DFT results

[r2SCAN on r2SCAN+rVV10 geometries] 2H-MoSe2 (P63/mmc) doped on the Se site to Br/(Br + Se) = 6.25% (2.0×10²¹ cm⁻³), layered bulk crystal, periodic neutral dopants, pristine r2SCAN+rVV10 cell, no SOC (remark: not checked against measurements; one dopant per cell can't show mixed charge states): number of free electrons donated by each dopant atom = 1
[TASK on r2SCAN geometries] InGaZnO4 in the R3m structure with 11.1% Sn occupancy of the Ga positions (dopant density 1.4×10²¹ cm⁻³), layered Ga/Zn ordering, periodically repeated neutral impurities, r2SCAN lattice of the pure host crystal, spin-orbit coupling not included (remark: not checked against measurements): number of free electrons donated by each dopant atom = 1